Calculated properties

Q: What does GGA-PBEsol give for O1 Sc2 Se1 (space group R-3m) (remark: without LO-TO splitting)?
A: The highest phonon wavenumber at q = 0 (without LO–TO splitting) is 387 cm^-1.